Calculated properties

When an ordered monolayer of the carboxylic acid C7HF5O2 (R-COOH → RCOO* + ½ H2, R = pentafluorophenyl) on clean RuAl(110) surface (coverage 3.99 molecules nm⁻², 2 per surface cell) is calculated with BEEF-vdW on rev-vdW-DF2 geometries (remark: this kind of calculation missed its lab check; r2SCAN+rVV10's magnetism here may be an artefact; such changes were mostly too negative), the work-function modification Δϕ due to the coating is 0.30 eV.